Relaxed structures from a DFT study of these cases:
- an O dangling bond (backed by two Hf) with F in place of the O near the interface of amorphous HfO2 on monolayer MoS2
- an O dangling bond (backed by two Hf) near the interface of amorphous HfO2 on monolayer MoS2

They can include metastable forms and reference structures, such as a clean host or a free molecule. Learned potentials proposed many of the starting structures, and made any amorphous part.

A periodic cell (FH7Hf46Mo16O95S32), relaxed in r2SCAN+rVV10:
197
Lattice="12.6898 0 0 0 10.9897 0 0 0 19.6023" pbc="T T T"
S 1.356 1.43 1.534
S 4.503 1.436 1.537
S 7.675 1.433 1.498
S 10.879 1.439 1.527
S 6.088 4.172 1.516
S 9.287 4.16 1.496
S 12.469 4.162 1.517
S 1.363 6.919 1.51
S 4.494 6.941 1.548
S 7.676 6.919 1.486
S 10.875 6.905 1.47
S 2.948 9.688 1.522
S 6.091 9.688 1.538
S 9.286 9.7 1.497
S 12.48 9.682 1.48
S 2.928 4.171 1.558
Mo 9.274 6.005 3.032
Mo 10.886 8.747 3.015
Mo 7.689 8.753 3.046
Mo 2.928 0.516 3.101
Mo 6.101 0.522 3.085
Mo 9.27 0.525 3.056
Mo 12.456 0.501 3.075
Mo 1.345 3.254 3.107
Mo 4.521 3.261 3.1
Mo 7.692 3.267 3.055
Mo 10.869 3.271 3.08
Mo 2.933 6.009 3.098
Mo 6.103 6.012 3.066
Mo 12.458 6.005 3.055
Mo 1.357 8.752 3.058
Mo 4.52 8.765 3.095
S 1.322 1.409 4.646
S 7.691 1.443 4.626
S 10.842 1.421 4.629
S 6.123 4.189 4.628
S 9.272 4.194 4.617
S 12.445 4.198 4.639
S 1.341 6.927 4.633
S 4.534 6.926 4.645
S 7.702 6.929 4.602
S 10.85 6.924 4.575
S 9.295 9.645 4.558
S 12.456 9.64 4.591
S 2.924 9.663 4.647
S 6.126 9.671 4.642
S 4.52 1.429 4.659
S 2.942 4.179 4.668
H 9.008 10.106 6.683
H 11.241 7.432 6.979
O 2.476 2.031 7.221
H 9.006 3.402 7.154
O 12.049 2.571 7.333
O 11.881 10.659 7.265
H 6.283 5.423 7.42
O 12.121 7.51 7.369
O 9.132 10.786 7.356
Hf 10.708 1.192 7.548
O 6.696 6.295 7.545
O 1.576 4.759 7.608
O 3.625 6.617 7.623
O 5.313 3.868 7.782
O 4.291 9.79 7.819
O 8.934 2.804 7.919
O 1.888 9.775 7.964
Hf 3.083 0.512 8.319
O 5.154 1.083 8.26
Hf 1.025 2.848 8.337
Hf 3.58 4.723 8.263
O 11.001 4.981 8.345
Hf 12.641 9.285 8.405
O 7.551 8.967 8.48
Hf 0.086 5.815 8.566
Hf 3.237 8.215 8.633
Hf 6.575 2.582 8.655
Hf 5.963 10.202 8.848
O 1.28 7.506 9.059
O 7.485 0.666 9.251
O 1.023 1.105 9.295
Hf 7.188 7.032 9.258
O 10.454 0.71 9.445
O 9.099 6.424 9.426
O 10.691 8.839 9.412
Hf 9.085 10.052 9.409
O 2.964 3.189 9.574
O 7.46 4.396 9.557
Hf 9.594 4.392 9.611
O 5.281 8.077 9.573
O 0.574 4.251 9.901
O 3.688 5.546 10.15
O 3.151 0.173 10.323
O 12.178 6.539 10.446
O 0.424 9.698 10.359
O 5.934 2.53 10.521
O 11.109 3.182 10.581
O 3.042 8.284 10.764
O 5.773 10.566 10.782
Hf 10.2 7.345 10.944
O 8.429 8.531 10.855
O 8.544 2.644 11.016
O 6.486 6.217 11.094
Hf 1.149 0.513 11.19
Hf 0.862 7.93 11.177
Hf 10.299 1.559 11.326
Hf 4.603 6.962 11.298
O 8.864 10.923 11.32
Hf 7.09 1.056 11.429
Hf 2.923 3.988 11.434
O 10.243 5.33 11.382
Hf 6.834 4.155 11.554
Hf 12.188 4.667 11.635
Hf 4.021 10.181 11.86
O 1.501 5.426 11.962
O 1.774 2.296 12.088
O 11.628 8.259 12.135
O 12.035 0.75 12.207
O 4.87 4.25 12.274
O 5.225 8.595 12.487
O 2.056 10.237 12.491
Hf 8.255 9.292 12.768
O 6.845 2.428 13.044
O 8.188 4.672 13.034
O 9.274 7.386 12.996
O 1.498 7.881 13.036
O 4.525 0.614 13.061
O 3.749 6.547 13.141
O 7.126 10.873 13.187
O 9.8 1.684 13.308
O 12.297 3.569 13.367
O 9.949 9.825 13.534
O 12.187 6.144 13.638
O 2.779 4.015 13.676
Hf 1.788 6.069 13.987
Hf 11.177 0.349 14.149
Hf 1.316 2.59 14.139
Hf 11.059 7.93 14.069
O 6.019 5.95 14.192
Hf 8.531 3.011 14.286
Hf 5.024 7.746 14.336
Hf 4.637 4.46 14.432
Hf 8.052 6.281 14.392
O 7.185 8.314 14.398
Hf 1.6 9.449 14.385
Hf 5.894 0.884 14.455
O 12.249 9.577 14.568
O 1.696 0.537 14.667
O 3.557 9.103 14.838
O 4.788 2.505 15.14
O 9.988 6.157 15.141
Hf 11.566 4.775 15.162
O 0.939 4.564 15.312
O 12.438 1.759 15.357
O 1.384 7.529 15.38
O 7.522 1.787 15.547
O 10.183 3.267 15.464
O 7.812 4.524 15.514
O 3.441 5.816 15.472
O 5.709 10.3 15.677
O 10.178 0.532 15.82
O 9.904 8.706 15.89
O 2.258 2.59 16.106
O 11.982 6.584 16.37
O 5.244 7.794 16.363
O 7.849 6.918 16.479
O 5.3 4.509 16.605
Hf 7.088 8.89 16.591
O 1.636 9.677 16.645
Hf 1.266 0.721 16.718
Hf 3.898 9.516 16.847
Hf 11.214 2.107 17.047
Hf 4.225 2.454 17.101
O 11.841 4.106 17.14
Hf 10.161 7.113 17.107
Hf 0.818 7.737 17.239
O 8.07 10.53 17.181
O 3.335 0.53 17.298
Hf 1.224 3.991 17.284
Hf 7.174 5.061 17.32
O 12.065 0.129 17.421
Hf 3.802 6.001 17.442
Hf 10.25 10.193 17.368
Hf 7.741 1.563 17.52
O 1.619 5.932 17.838
O 3.065 7.92 17.803
O 5.793 1.571 17.926
O 11.59 8.461 17.937
O 0.535 2.225 18.012
O 3.251 4.007 18.042
O 7.813 3.451 18.143
O 5.655 9.416 18.146
O 9.739 1.276 18.2
F 9.204 5.68 18.221
O 8.933 8.491 18.254
O 5.668 6.113 18.515
H 5.855 10.273 18.551
H 5.827 6.942 18.984
H 8.794 8.355 19.197

A periodic cell (FH7Hf46Mo16O95S32), relaxed in HSE06+D3(BJ):
197
Lattice="12.6898 0 0 0 10.9897 0 0 0 19.6023" pbc="T T T"
S 7.613 1.386 1.535
S 6.025 4.125 1.541
S 9.218 4.12 1.534
S 12.392 4.118 1.545
S 1.287 6.873 1.532
S 7.613 6.878 1.524
S 10.803 6.865 1.513
S 2.874 9.64 1.541
S 12.4 9.638 1.516
S 9.21 9.65 1.549
S 1.28 1.381 1.556
S 4.437 1.386 1.554
S 10.805 1.393 1.566
S 2.856 4.121 1.569
S 4.429 6.891 1.563
S 6.025 9.637 1.561
Mo 10.815 8.703 3.042
Mo 2.859 0.469 3.097
Mo 6.031 0.473 3.088
Mo 9.2 0.479 3.079
Mo 12.388 0.457 3.088
Mo 1.275 3.207 3.104
Mo 4.45 3.214 3.093
Mo 7.622 3.22 3.068
Mo 10.8 3.227 3.093
Mo 2.862 5.96 3.089
Mo 6.034 5.964 3.07
Mo 9.205 5.962 3.054
Mo 12.389 5.96 3.065
Mo 1.285 8.706 3.061
Mo 4.448 8.717 3.092
Mo 7.614 8.706 3.066
S 1.263 1.367 4.629
S 4.449 1.384 4.633
S 7.613 1.397 4.617
S 10.781 1.381 4.622
S 2.872 4.133 4.636
S 6.044 4.14 4.61
S 9.201 4.148 4.611
S 12.383 4.152 4.623
S 1.278 6.88 4.612
S 4.457 6.877 4.62
S 7.625 6.879 4.597
S 10.787 6.877 4.578
S 2.855 9.617 4.623
S 6.043 9.625 4.627
S 9.218 9.599 4.565
S 12.393 9.597 4.585
H 9.044 10.126 6.674
H 11.278 7.446 6.94
H 9.017 3.413 7.137
O 2.48 2.042 7.217
O 12.058 2.583 7.334
O 12.143 7.532 7.349
O 11.891 10.677 7.258
O 9.149 10.797 7.352
Hf 10.721 1.207 7.543
H 6.299 5.443 7.451
O 1.593 4.78 7.615
O 6.726 6.306 7.56
O 3.629 6.636 7.649
O 5.325 3.899 7.805
O 4.299 9.818 7.824
O 8.952 2.824 7.902
O 1.896 9.798 7.955
Hf 3.087 0.534 8.316
O 5.166 1.106 8.259
Hf 1.038 2.871 8.329
Hf 3.593 4.747 8.29
O 11.006 5.026 8.333
Hf 12.65 9.304 8.396
O 7.558 8.999 8.488
Hf 0.096 5.839 8.562
Hf 3.241 8.247 8.627
Hf 6.584 2.605 8.663
Hf 5.971 10.236 8.846
O 1.28 7.54 9.054
O 7.494 0.686 9.252
O 1.053 1.134 9.297
Hf 7.203 7.07 9.261
O 10.463 0.726 9.44
O 9.101 6.441 9.437
O 10.704 8.854 9.403
Hf 9.102 10.071 9.405
O 2.958 3.222 9.584
O 7.493 4.383 9.567
Hf 9.618 4.418 9.601
O 5.294 8.1 9.569
O 0.548 4.27 9.876
O 3.718 5.544 10.179
O 3.166 0.185 10.321
O 0.436 9.727 10.349
O 12.208 6.559 10.449
O 5.956 2.547 10.53
O 11.105 3.203 10.586
O 3.055 8.298 10.746
O 5.788 10.582 10.779
Hf 10.223 7.361 10.935
O 8.457 8.55 10.856
O 8.555 2.646 11.038
O 6.491 6.225 11.075
Hf 1.173 0.533 11.186
Hf 0.876 7.967 11.171
Hf 10.31 1.575 11.324
Hf 4.619 6.992 11.287
O 8.88 10.937 11.315
Hf 7.108 1.07 11.431
O 10.27 5.355 11.37
Hf 2.972 3.99 11.462
Hf 6.862 4.164 11.56
Hf 12.21 4.681 11.628
Hf 4.043 10.21 11.862
O 1.526 5.4 11.966
O 1.809 2.303 12.097
O 11.649 8.274 12.123
O 12.055 0.775 12.196
O 4.91 4.239 12.3
O 5.22 8.61 12.488
O 2.076 10.245 12.479
Hf 8.287 9.311 12.767
O 8.208 4.689 13.043
O 9.298 7.409 12.995
O 1.531 7.884 13.02
O 4.561 0.64 13.051
O 6.878 2.435 13.052
O 3.782 6.543 13.132
O 7.146 10.882 13.179
O 9.83 1.701 13.305
O 12.329 3.591 13.362
O 9.977 9.842 13.529
O 12.216 6.164 13.645
O 2.812 4.024 13.684
Hf 1.811 6.077 13.977
Hf 11.208 0.368 14.135
Hf 1.341 2.605 14.136
Hf 11.083 7.954 14.054
O 6.05 5.969 14.198
Hf 8.565 3.029 14.286
Hf 5.042 7.752 14.329
Hf 5.926 0.908 14.446
Hf 4.667 4.481 14.439
Hf 8.083 6.302 14.402
O 7.205 8.328 14.392
Hf 1.625 9.456 14.375
O 12.28 9.598 14.534
O 1.715 0.542 14.661
O 3.58 9.11 14.831
O 4.821 2.521 15.148
O 10.027 6.191 15.141
Hf 11.6 4.795 15.164
O 12.468 1.77 15.346
O 0.97 4.569 15.306
O 1.384 7.542 15.364
O 7.553 1.805 15.543
O 10.217 3.289 15.452
O 7.852 4.551 15.519
O 3.468 5.841 15.466
O 5.73 10.319 15.663
O 10.216 0.546 15.809
O 9.986 8.716 15.883
O 2.284 2.592 16.099
O 12.02 6.55 16.417
O 5.259 7.821 16.358
O 7.873 6.955 16.487
O 5.329 4.538 16.597
Hf 7.084 8.92 16.581
O 1.666 9.683 16.632
Hf 1.296 0.728 16.706
Hf 3.911 9.52 16.839
Hf 11.249 2.11 17.035
Hf 4.251 2.449 17.099
O 11.879 4.091 17.13
Hf 10.213 7.134 17.112
Hf 0.856 7.733 17.235
O 8.102 10.532 17.167
O 3.356 0.538 17.295
Hf 1.254 3.99 17.277
Hf 7.205 5.079 17.321
Hf 10.29 10.206 17.349
O 12.095 0.143 17.413
Hf 3.827 6.001 17.44
Hf 7.771 1.571 17.512
O 1.665 5.927 17.837
O 3.083 7.924 17.794
O 5.822 1.57 17.919
O 11.656 8.468 17.929
O 0.574 2.225 18.002
O 3.283 4.004 18.029
O 7.821 3.458 18.132
O 5.664 9.468 18.134
O 9.765 1.285 18.182
F 9.238 5.692 18.21
O 9.03 8.523 18.27
O 5.686 6.105 18.522
H 5.846 10.346 18.492
H 5.847 6.882 19.061
H 8.934 8.441 19.22
